DFT results

trigonal Pd$_{2}$AgSn$_{2}$(10$\bar{1}$0) surface in P$\bar{3}$m1 (11.8 Å thin film) was studied in DFT (LDA), where its workfunction equals 4.87 eV. Within hybrid DFT (HSE06), tetragonal RhPd$_{5}$(101) surface in P4/mmm (10.6 Å thin film) is found to have a workfunction of 4.84 eV. Within SOGGA, a freestanding sheet of NbSn$_{3}$S$_{8}$ is found to have a workfunction of 5.66 eV. monoclinic TlFeS$_{2}$(100) surface in C2/m (5.0 Å thin film) was studied in r2SCAN+rVV10, where its workfunction equals 4.33 eV. A (100)-oriented slab of Rh$_{4}$NiZn (approximately 13 Å thick, indexed in the ordered unit cell, with Pt on the outermost Ni sites) was studied in HSE12s, where its workfunction equals 4.94 eV. Within hybrid DFT (HSE06), monoclinic Ba$_{6}$O$_{5}$F(010) surface in C2/m (5.8 Å thin film) is found to have a workfunction of 1.91 eV. Within WC, monoclinic AuCu$_{2}$NiSn$_{2}$(100) surface in C2/m (19.5 Å thin film) is found to have a workfunction of 4.46 eV. Within r2SCAN+rVV10, a freestanding sheet of trigonal FeNiTe in P$\bar{3}$m1 (1L) (remark: doubtful) is found to have a workfunction of 4.20 eV. Within DFT (LDA), tetragonal SrIr$_{2}$As$_{2}$(100) surface in I4/mmm (4.0 Å thin film) is found to have a workfunction of 4.63 eV. Within rev-vdW-DF2, orthorhombic Pt$_{4}$In(001) surface in Imma (13.9 Å thin film) is found to have a workfunction of 4.96 eV. tetragonal HfZrMoZn(110) surface in P4mm (7.1 Å thin film) was studied in hybrid DFT (HSE06), where its workfunction equals 4.28 eV. Within DFT-PBEsol, the (101) surface of Sc2NiAl4Si2 in I4/mmm (7.8 Å film) is found to have a workfunction of 4.23 eV. Within DFT-PBEsol, a (100) film of SrRhZn (about 9 Å thick (on the ordered crystal's own axes), with Co for the outermost Rh) is found to have a workfunction of 3.15 eV. Within TM, a (110)-oriented slab of Sr$_{2}$Sn$_{2}$Bi (approximately 9 Å thick, indexed in the ordered unit cell, with Cd on the outermost Sn sites) is found to have a workfunction of 2.67 eV. Within DFT-PBEsol, monoclinic K$_{2}$N$_{2}$F(010) surface in C2/m (3.8 Å thin film) is found to have a workfunction of 1.37 eV. Within hybrid DFT (HSE06), monoclinic Ag$_{2}$In$_{3}$(100) surface in C2/m (9.0 Å thin film) is found to have a workfunction of 4.19 eV. Within hybrid DFT (HSE06), hexagonal Ti$_{5}$Ta(10$\bar{1}$0) surface in P$\bar{6}$2m (17.4 Å thin film) is found to have a workfunction of 3.17 eV. rhombohedral Ti$_{3}$W$_{3}$Al$_{2}$(10$\bar{1}$0) surface in R32 (10.2 Å thin film) was studied in optB88-vdW, where its workfunction equals 4.19 eV. A (110)-oriented slab of Pd$_{3}$In$_{2}$Sb (approximately 12 Å thick, indexed in the ordered unit cell, with Tl on the outermost In sites) was studied in optB88-vdW, where its workfunction equals 4.50 eV. The (101) surface plane of Bi2IrSc4 in I4/mcm (slab thickness = 12.3 Å) was studied in HSE12, where its workfunction equals 3.60 eV. A Pb$_\text{Ga}$ center in a sheet of In$_{3}$GaSe$_{3}$S (1 of 4 replaced) was studied in WC, where its workfunction equals 4.98 eV. Within DFT-PBEsol, a (10-10) film of TiCr2 (about 8 Å thick, with Mo for the outermost Cr) is found to have a workfunction of 4.11 eV. hexagonal Zr$_{3}$Ti$_{3}$GeSi$_{2}$(10$\bar{1}$0) surface in P$\bar{6}$2m (6.1 Å thin film) was studied in DFT-PBEsol, where its workfunction equals 3.75 eV. The (101) surface of V4MoIr5 in P4/mmm (8.1 Å film) was studied in DFT-PBEsol, where its workfunction equals 4.52 eV. Within HSE12+SOC, rhombohedral Rh$_{3}$Al$_{4}$(0001) surface in R$\bar{3}$m (6.7 Å thin film) is found to have a workfunction of 4.25 eV. Within DFT-PBEsol, the (100) surface of Fe2TlSe2 in I4/mmm (5.4 Å film) is found to have a workfunction of 4.37 eV. tetragonal W$_{3}$MoCr$_{2}$(110) surface in P4/mmm (4.3 Å thin film) was studied in r2SCAN+rVV10, where its workfunction equals 4.73 eV. tetragonal Nb$_{4}$NiAs(101) surface in P4/mcc (3.9 Å thin film) was studied in hybrid DFT (HSE06), where its workfunction equals 4.03 eV. The (100) surface of Y2AuSi2 in P4/mbm (13.6 Å film) was studied in r2SCAN+rVV10, where its workfunction equals 3.08 eV. A neutral V$_\text{Ta}$ center in a sheet of Ta$_{3}$CSe$_{3}$ (calculated in a cell of 28 atoms) was studied in BEEF-vdW (remark: doubtful), where its workfunction equals 5.18 eV. A (001) film of Mo2Pd3 (about 10 Å thick ({100} on the underlying cubic axes)) was studied in DFT (LDA), where its workfunction equals 4.65 eV. Within DFT-PBEsol, a (11$\bar{2}$0)-oriented slab of BaPdAgZn (approximately 9 Å thick, with Mg on the outermost Ag sites) is found to have a workfunction of 3.08 eV.